Simulation summary

Compound & Space group & Theory & Debye temperature Θ_D from the average sound velocity [K] \\
\hline
Al2B4N3P3 & C222, no. 21 & GGA-PBEsol & 913.2 \\
Ca2AgGa & Fm-3m, no. 225 & GGA-PBEsol & 258.4 \\
ZrIn2Zn & I4/mmm, no. 139 & GGA-PBEsol & 314.8 \\
Si13C & I-4m2, no. 119 & GGA-PBEsol & 634.8 \\